Relaxed structures from a DFT study of Rh(CH3C(O)CHC(CH2)O)(acac) adsorbed on Rh(100)

They can include metastable forms and reference structures, such as a clean host or a free molecule. Learned potentials proposed many of the starting structures, and made any amorphous part.

A slab (C10H13O4Rh126), relaxed in rev-vdW-DF2 with the first 75 atoms held:
153
Lattice="13.4753 0 0 0 13.4753 0 0 0 25" pbc="T T F"
Rh 0 0 6
Rh 2.695 0 6
Rh 5.39 0 6
Rh 8.085 0 6
Rh 10.78 0 6
Rh 0 2.695 6
Rh 2.695 2.695 6
Rh 5.39 2.695 6
Rh 8.085 2.695 6
Rh 10.78 2.695 6
Rh 0 5.39 6
Rh 2.695 5.39 6
Rh 5.39 5.39 6
Rh 8.085 5.39 6
Rh 10.78 5.39 6
Rh 0 8.085 6
Rh 2.695 8.085 6
Rh 5.39 8.085 6
Rh 8.085 8.085 6
Rh 10.78 8.085 6
Rh 0 10.78 6
Rh 2.695 10.78 6
Rh 5.39 10.78 6
Rh 8.085 10.78 6
Rh 10.78 10.78 6
Rh 1.348 1.348 7.906
Rh 4.043 1.348 7.906
Rh 6.738 1.348 7.906
Rh 9.433 1.348 7.906
Rh 12.128 1.348 7.906
Rh 1.348 4.043 7.906
Rh 4.043 4.043 7.906
Rh 6.738 4.043 7.906
Rh 9.433 4.043 7.906
Rh 12.128 4.043 7.906
Rh 1.348 6.738 7.906
Rh 4.043 6.738 7.906
Rh 6.738 6.738 7.906
Rh 9.433 6.738 7.906
Rh 12.128 6.738 7.906
Rh 1.348 9.433 7.906
Rh 4.043 9.433 7.906
Rh 6.738 9.433 7.906
Rh 9.433 9.433 7.906
Rh 12.128 9.433 7.906
Rh 1.348 12.128 7.906
Rh 4.043 12.128 7.906
Rh 6.738 12.128 7.906
Rh 9.433 12.128 7.906
Rh 12.128 12.128 7.906
Rh 0 0 9.811
Rh 2.695 0 9.811
Rh 5.39 0 9.811
Rh 8.085 0 9.811
Rh 10.78 0 9.811
Rh 0 2.695 9.811
Rh 2.695 2.695 9.811
Rh 5.39 2.695 9.811
Rh 8.085 2.695 9.811
Rh 10.78 2.695 9.811
Rh 0 5.39 9.811
Rh 2.695 5.39 9.811
Rh 5.39 5.39 9.811
Rh 8.085 5.39 9.811
Rh 10.78 5.39 9.811
Rh 0 8.085 9.811
Rh 2.695 8.085 9.811
Rh 5.39 8.085 9.811
Rh 8.085 8.085 9.811
Rh 10.78 8.085 9.811
Rh 0 10.78 9.811
Rh 2.695 10.78 9.811
Rh 5.39 10.78 9.811
Rh 8.085 10.78 9.811
Rh 10.78 10.78 9.811
Rh 1.347 1.347 11.707
Rh 4.053 1.349 11.712
Rh 6.745 1.348 11.721
Rh 9.433 1.348 11.726
Rh 12.121 1.349 11.718
Rh 1.352 4.043 11.734
Rh 6.74 4.043 11.724
Rh 9.433 4.042 11.726
Rh 12.132 4.047 11.735
Rh 4.04 4.052 11.735
Rh 1.344 6.742 11.741
Rh 6.729 6.739 11.724
Rh 9.431 6.737 11.72
Rh 12.13 6.73 11.742
Rh 6.732 9.436 11.736
Rh 9.433 9.435 11.722
Rh 12.144 9.412 11.749
Rh 1.349 12.124 11.728
Rh 4.05 12.124 11.739
Rh 6.739 12.124 11.738
Rh 9.433 12.13 11.726
Rh 12.128 12.121 11.722
Rh 4.024 6.739 11.766
Rh 1.339 9.438 11.759
Rh 4.034 9.443 11.757
Rh 2.694 0.032 13.526
Rh 5.4 0.016 13.542
Rh 13.47 0.011 13.543
Rh 2.7 2.665 13.533
Rh 5.4 2.695 13.546
Rh 13.468 2.669 13.537
Rh 10.755 8.091 13.549
Rh 8.092 0.004 13.554
Rh 8.088 2.697 13.555
Rh 10.78 2.693 13.553
Rh 5.414 5.382 13.554
Rh 8.082 5.391 13.556
Rh 10.753 5.388 13.551
Rh 13.451 5.379 13.637
Rh 2.681 8.115 13.573
Rh 5.407 8.075 13.56
Rh 8.087 8.08 13.551
Rh 2.703 10.827 13.639
Rh 5.423 10.783 13.645
Rh 8.103 10.778 13.55
Rh 10.778 10.784 13.556
Rh 13.451 10.81 13.559
Rh 10.783 13.473 13.553
Rh 2.72 5.349 13.657
Rh 13.429 8.082 13.656
C 1.259 5.086 15.586
C 0.141 6.009 15.678
O 0.335 7.358 15.679
H 0.98 4.043 15.779
C 5.415 10.837 15.769
C 2.953 11.274 15.764
H 3.258 12.327 15.834
C 2.676 5.334 15.873
H 3.163 3.212 16.022
Rh 2.151 8.188 16.013
C 4.063 10.337 15.959
H 5.565 11.894 16.027
H 11.51 6.171 16.116
H 0.99 13.101 16.124
O 3.151 6.504 16.229
H 6.19 10.173 16.166
C 1.598 11.025 16.178
H 4.545 4.329 16.253
O 3.908 9.107 16.314
O 1.088 9.855 16.282
C 3.473 4.182 16.449
H 12.183 4.527 16.363
C 12.39 5.601 16.461
H 13.156 11.935 16.532
C 0.746 12.166 16.655
H 3.319 4.157 17.543
H 12.55 5.841 17.528
H 0.949 12.32 17.73

A slab (C10H13O4Rh126), relaxed in rev-vdW-DF2 with the first 75 atoms held:
153
Lattice="13.4753 0 0 0 13.4753 0 0 0 25" pbc="T T F"
Rh 0 0 6
Rh 2.695 0 6
Rh 5.39 0 6
Rh 8.085 0 6
Rh 10.78 0 6
Rh 0 2.695 6
Rh 2.695 2.695 6
Rh 5.39 2.695 6
Rh 8.085 2.695 6
Rh 10.78 2.695 6
Rh 0 5.39 6
Rh 2.695 5.39 6
Rh 5.39 5.39 6
Rh 8.085 5.39 6
Rh 10.78 5.39 6
Rh 0 8.085 6
Rh 2.695 8.085 6
Rh 5.39 8.085 6
Rh 8.085 8.085 6
Rh 10.78 8.085 6
Rh 0 10.78 6
Rh 2.695 10.78 6
Rh 5.39 10.78 6
Rh 8.085 10.78 6
Rh 10.78 10.78 6
Rh 1.348 1.348 7.906
Rh 4.043 1.348 7.906
Rh 6.738 1.348 7.906
Rh 9.433 1.348 7.906
Rh 12.128 1.348 7.906
Rh 1.348 4.043 7.906
Rh 4.043 4.043 7.906
Rh 6.738 4.043 7.906
Rh 9.433 4.043 7.906
Rh 12.128 4.043 7.906
Rh 1.348 6.738 7.906
Rh 4.043 6.738 7.906
Rh 6.738 6.738 7.906
Rh 9.433 6.738 7.906
Rh 12.128 6.738 7.906
Rh 1.348 9.433 7.906
Rh 4.043 9.433 7.906
Rh 6.738 9.433 7.906
Rh 9.433 9.433 7.906
Rh 12.128 9.433 7.906
Rh 1.348 12.128 7.906
Rh 4.043 12.128 7.906
Rh 6.738 12.128 7.906
Rh 9.433 12.128 7.906
Rh 12.128 12.128 7.906
Rh 0 0 9.811
Rh 2.695 0 9.811
Rh 5.39 0 9.811
Rh 8.085 0 9.811
Rh 10.78 0 9.811
Rh 0 2.695 9.811
Rh 2.695 2.695 9.811
Rh 5.39 2.695 9.811
Rh 8.085 2.695 9.811
Rh 10.78 2.695 9.811
Rh 0 5.39 9.811
Rh 2.695 5.39 9.811
Rh 5.39 5.39 9.811
Rh 8.085 5.39 9.811
Rh 10.78 5.39 9.811
Rh 0 8.085 9.811
Rh 2.695 8.085 9.811
Rh 5.39 8.085 9.811
Rh 8.085 8.085 9.811
Rh 10.78 8.085 9.811
Rh 0 10.78 9.811
Rh 2.695 10.78 9.811
Rh 5.39 10.78 9.811
Rh 8.085 10.78 9.811
Rh 10.78 10.78 9.811
Rh 1.348 1.347 11.726
Rh 6.742 1.348 11.734
Rh 12.13 1.348 11.723
Rh 4.047 1.352 11.735
Rh 9.43 1.356 11.735
Rh 1.347 4.042 11.72
Rh 4.045 4.035 11.742
Rh 6.734 4.047 11.741
Rh 12.12 4.044 11.724
Rh 1.348 6.739 11.722
Rh 4.059 6.717 11.748
Rh 12.122 6.741 11.736
Rh 1.348 9.434 11.726
Rh 4.043 9.426 11.722
Rh 6.739 9.429 11.728
Rh 9.441 9.429 11.739
Rh 12.13 9.428 11.738
Rh 1.348 12.128 11.726
Rh 4.036 12.13 11.718
Rh 6.737 12.127 11.707
Rh 9.443 12.129 11.712
Rh 12.136 12.128 11.721
Rh 9.415 4.044 11.766
Rh 6.73 6.743 11.759
Rh 9.425 6.748 11.756
Rh 10.79 0 13.546
Rh 2.67 5.396 13.548
Rh 0.018 8.083 13.55
Rh 5.385 10.791 13.543
Rh 8.085 10.813 13.526
Rh 10.79 10.796 13.542
Rh 5.383 13.449 13.537
Rh 8.09 13.445 13.533
Rh 0.002 0.002 13.555
Rh 2.668 2.693 13.551
Rh 5.365 2.684 13.638
Rh 10.804 2.686 13.554
Rh 13.472 2.696 13.556
Rh 0.002 5.385 13.551
Rh 8.071 5.42 13.572
Rh 10.798 5.38 13.56
Rh 2.693 8.088 13.556
Rh 5.366 8.115 13.559
Rh 8.095 8.133 13.64
Rh 10.815 8.088 13.644
Rh 0.007 10.784 13.554
Rh 2.698 10.778 13.553
Rh 2.694 13.474 13.554
Rh 8.11 2.654 13.656
Rh 5.344 5.388 13.656
C 6.643 2.393 15.587
C 5.528 3.319 15.679
O 5.727 4.668 15.679
H 6.362 1.351 15.78
C 10.816 8.134 15.768
C 8.356 8.576 15.765
H 8.664 9.628 15.834
C 8.061 2.636 15.871
H 8.543 0.514 16.014
Rh 7.545 5.492 16.013
C 9.463 7.636 15.959
H 10.971 9.189 16.029
H 3.422 3.488 16.114
H 6.406 10.41 16.13
O 8.54 3.805 16.228
H 11.591 7.466 16.162
C 7 8.33 16.178
H 9.927 1.626 16.252
O 9.305 6.406 16.312
O 6.487 7.162 16.284
C 8.854 1.481 16.445
H 4.09 1.842 16.364
C 4.3 2.916 16.461
H 5.084 9.251 16.516
C 6.15 9.475 16.652
H 8.698 1.452 17.539
H 4.459 3.158 17.527
H 6.342 9.619 17.73

A slab (C10H13O4Rh126), relaxed in rev-vdW-DF2 with the first 75 atoms held:
153
Lattice="13.4753 0 0 0 13.4753 0 0 0 25" pbc="T T F"
Rh 0 0 6
Rh 2.695 0 6
Rh 5.39 0 6
Rh 8.085 0 6
Rh 10.78 0 6
Rh 0 2.695 6
Rh 2.695 2.695 6
Rh 5.39 2.695 6
Rh 8.085 2.695 6
Rh 10.78 2.695 6
Rh 0 5.39 6
Rh 2.695 5.39 6
Rh 5.39 5.39 6
Rh 8.085 5.39 6
Rh 10.78 5.39 6
Rh 0 8.085 6
Rh 2.695 8.085 6
Rh 5.39 8.085 6
Rh 8.085 8.085 6
Rh 10.78 8.085 6
Rh 0 10.78 6
Rh 2.695 10.78 6
Rh 5.39 10.78 6
Rh 8.085 10.78 6
Rh 10.78 10.78 6
Rh 1.348 1.348 7.906
Rh 4.043 1.348 7.906
Rh 6.738 1.348 7.906
Rh 9.433 1.348 7.906
Rh 12.128 1.348 7.906
Rh 1.348 4.043 7.906
Rh 4.043 4.043 7.906
Rh 6.738 4.043 7.906
Rh 9.433 4.043 7.906
Rh 12.128 4.043 7.906
Rh 1.348 6.738 7.906
Rh 4.043 6.738 7.906
Rh 6.738 6.738 7.906
Rh 9.433 6.738 7.906
Rh 12.128 6.738 7.906
Rh 1.348 9.433 7.906
Rh 4.043 9.433 7.906
Rh 6.738 9.433 7.906
Rh 9.433 9.433 7.906
Rh 12.128 9.433 7.906
Rh 1.348 12.128 7.906
Rh 4.043 12.128 7.906
Rh 6.738 12.128 7.906
Rh 9.433 12.128 7.906
Rh 12.128 12.128 7.906
Rh 0 0 9.811
Rh 2.695 0 9.811
Rh 5.39 0 9.811
Rh 8.085 0 9.811
Rh 10.78 0 9.811
Rh 0 2.695 9.811
Rh 2.695 2.695 9.811
Rh 5.39 2.695 9.811
Rh 8.085 2.695 9.811
Rh 10.78 2.695 9.811
Rh 0 5.39 9.811
Rh 2.695 5.39 9.811
Rh 5.39 5.39 9.811
Rh 8.085 5.39 9.811
Rh 10.78 5.39 9.811
Rh 0 8.085 9.811
Rh 2.695 8.085 9.811
Rh 5.39 8.085 9.811
Rh 8.085 8.085 9.811
Rh 10.78 8.085 9.811
Rh 0 10.78 9.811
Rh 2.695 10.78 9.811
Rh 5.39 10.78 9.811
Rh 8.085 10.78 9.811
Rh 10.78 10.78 9.811
Rh 1.35 1.348 11.743
Rh 4.037 1.332 11.725
Rh 6.742 1.325 11.709
Rh 9.439 1.341 11.723
Rh 12.126 1.352 11.735
Rh 1.338 4.042 11.732
Rh 9.427 4.037 11.732
Rh 12.115 4.04 11.735
Rh 4.027 4.061 11.732
Rh 6.745 4.063 11.715
Rh 1.349 6.741 11.723
Rh 4.058 6.723 11.749
Rh 9.415 6.724 11.746
Rh 12.117 6.738 11.726
Rh 1.346 9.439 11.726
Rh 4.04 9.436 11.72
Rh 6.74 9.43 11.717
Rh 9.435 9.428 11.721
Rh 12.131 9.433 11.727
Rh 6.724 12.137 11.736
Rh 9.436 12.122 11.72
Rh 12.137 12.126 11.727
Rh 6.738 6.731 11.75
Rh 1.371 12.144 11.757
Rh 4.046 12.142 11.76
Rh 5.389 2.705 13.448
Rh 10.792 5.398 13.547
Rh 13.472 5.398 13.547
Rh 5.381 8.103 13.549
Rh 5.404 10.759 13.549
Rh 8.112 13.432 13.542
Rh 10.79 13.461 13.549
Rh 2.648 2.703 13.613
Rh 8.116 2.712 13.556
Rh 13.443 2.697 13.554
Rh 2.666 5.415 13.56
Rh 5.363 5.4 13.643
Rh 2.692 8.091 13.558
Rh 8.088 8.112 13.552
Rh 10.778 8.09 13.554
Rh 13.474 8.084 13.554
Rh 0.002 10.779 13.558
Rh 2.695 10.758 13.558
Rh 8.089 10.773 13.553
Rh 10.781 10.775 13.554
Rh 5.444 13.468 13.643
Rh 13.469 13.472 13.551
Rh 2.716 0.007 13.693
Rh 10.753 2.683 13.653
Rh 8.095 5.433 13.727
C 9.955 2.654 15.644
C 8.568 3.159 15.62
O 5.178 0.707 15.743
C 2.747 0.994 15.7
C 8.364 4.612 15.728
O 5.909 4.749 15.737
C 3.936 0.205 15.822
O 7.579 2.271 15.798
C 2.665 2.467 15.801
Rh 5.59 2.729 15.848
C 7.125 5.32 15.825
H 1.834 0.494 16.049
H 10.017 1.624 16.015
H 0.488 2.507 15.966
O 3.709 3.215 16.131
H 10.664 3.333 16.141
H 9.237 5.154 16.112
H 6.265 7.275 16.118
H 4.681 11.68 16.139
H 1.302 4.089 16.23
C 1.377 3.006 16.397
H 8.035 7.211 16.387
H 2.91 11.841 16.355
C 7.091 6.663 16.512
C 3.878 12.338 16.506
H 1.381 2.818 17.487
H 6.909 6.5 17.589
H 4.035 12.496 17.589

A slab (C10H13O4Rh126), relaxed in rev-vdW-DF2 with the first 75 atoms held:
153
Lattice="13.4753 0 0 0 13.4753 0 0 0 25" pbc="T T F"
Rh 0 0 6
Rh 2.695 0 6
Rh 5.39 0 6
Rh 8.085 0 6
Rh 10.78 0 6
Rh 0 2.695 6
Rh 2.695 2.695 6
Rh 5.39 2.695 6
Rh 8.085 2.695 6
Rh 10.78 2.695 6
Rh 0 5.39 6
Rh 2.695 5.39 6
Rh 5.39 5.39 6
Rh 8.085 5.39 6
Rh 10.78 5.39 6
Rh 0 8.085 6
Rh 2.695 8.085 6
Rh 5.39 8.085 6
Rh 8.085 8.085 6
Rh 10.78 8.085 6
Rh 0 10.78 6
Rh 2.695 10.78 6
Rh 5.39 10.78 6
Rh 8.085 10.78 6
Rh 10.78 10.78 6
Rh 1.348 1.348 7.906
Rh 4.043 1.348 7.906
Rh 6.738 1.348 7.906
Rh 9.433 1.348 7.906
Rh 12.128 1.348 7.906
Rh 1.348 4.043 7.906
Rh 4.043 4.043 7.906
Rh 6.738 4.043 7.906
Rh 9.433 4.043 7.906
Rh 12.128 4.043 7.906
Rh 1.348 6.738 7.906
Rh 4.043 6.738 7.906
Rh 6.738 6.738 7.906
Rh 9.433 6.738 7.906
Rh 12.128 6.738 7.906
Rh 1.348 9.433 7.906
Rh 4.043 9.433 7.906
Rh 6.738 9.433 7.906
Rh 9.433 9.433 7.906
Rh 12.128 9.433 7.906
Rh 1.348 12.128 7.906
Rh 4.043 12.128 7.906
Rh 6.738 12.128 7.906
Rh 9.433 12.128 7.906
Rh 12.128 12.128 7.906
Rh 0 0 9.811
Rh 2.695 0 9.811
Rh 5.39 0 9.811
Rh 8.085 0 9.811
Rh 10.78 0 9.811
Rh 0 2.695 9.811
Rh 2.695 2.695 9.811
Rh 5.39 2.695 9.811
Rh 8.085 2.695 9.811
Rh 10.78 2.695 9.811
Rh 0 5.39 9.811
Rh 2.695 5.39 9.811
Rh 5.39 5.39 9.811
Rh 8.085 5.39 9.811
Rh 10.78 5.39 9.811
Rh 0 8.085 9.811
Rh 2.695 8.085 9.811
Rh 5.39 8.085 9.811
Rh 8.085 8.085 9.811
Rh 10.78 8.085 9.811
Rh 0 10.78 9.811
Rh 2.695 10.78 9.811
Rh 5.39 10.78 9.811
Rh 8.085 10.78 9.811
Rh 10.78 10.78 9.811
Rh 6.74 1.347 11.73
Rh 9.434 1.342 11.73
Rh 12.127 1.346 11.709
Rh 1.348 1.363 11.729
Rh 4.041 1.372 11.745
Rh 6.739 4.045 11.732
Rh 9.428 4.043 11.729
Rh 12.132 4.048 11.715
Rh 1.349 6.726 11.73
Rh 4.036 6.741 11.722
Rh 6.738 6.746 11.717
Rh 9.434 6.74 11.726
Rh 12.127 6.739 11.722
Rh 1.35 9.426 11.738
Rh 4.031 9.439 11.741
Rh 6.731 9.443 11.726
Rh 9.43 9.434 11.725
Rh 12.126 9.43 11.726
Rh 1.338 12.115 11.717
Rh 4.038 12.123 11.731
Rh 9.417 12.138 11.745
Rh 12.12 12.125 11.722
Rh 1.383 4.015 11.77
Rh 4.051 4.031 11.752
Rh 6.737 12.143 11.757
Rh 10.791 0.001 13.543
Rh 10.792 2.701 13.534
Rh 13.425 2.706 13.542
Rh 5.385 5.426 13.542
Rh 8.084 5.419 13.547
Rh 13.453 10.762 13.542
Rh 2.683 13.443 13.543
Rh 5.363 13.472 13.544
Rh 13.437 13.47 13.549
Rh 8.1 2.726 13.617
Rh 5.419 2.754 13.614
Rh 2.696 5.395 13.567
Rh 10.784 5.388 13.551
Rh 13.474 5.392 13.553
Rh 2.695 8.072 13.561
Rh 5.39 8.089 13.552
Rh 8.082 8.092 13.556
Rh 10.777 8.085 13.555
Rh 13.473 8.071 13.553
Rh 2.667 10.779 13.646
Rh 5.388 10.769 13.559
Rh 8.082 10.761 13.558
Rh 10.77 10.778 13.551
Rh 8.084 13.456 13.677
Rh 2.605 2.672 13.787
C 1.878 0.266 15.497
H 0.799 0.018 15.619
C 8.274 1.395 15.598
O 6.125 2.6 15.64
C 7.492 2.628 15.648
C 2.159 1.694 15.733
C 2.278 11.244 15.693
H 9.338 1.551 15.803
O 3.42 2.142 15.797
C 2.765 12.62 15.832
Rh 5.04 0.919 15.894
H 1.195 11.125 15.859
C 7.823 0.057 15.961
H 7.575 4.741 16.084
H 0.132 2.324 16.179
H 9.847 12.751 16.154
H 2.878 10.523 16.261
H 8.545 11.536 16.33
O 3.96 12.774 16.31
O 6.595 13.246 16.303
C 8.029 3.798 16.439
H 9.121 3.874 16.356
C 1.162 2.499 16.532
H 1.386 3.571 16.471
C 8.836 12.575 16.55
H 7.753 3.672 17.502
H 1.222 2.181 17.59
H 8.846 12.701 17.648
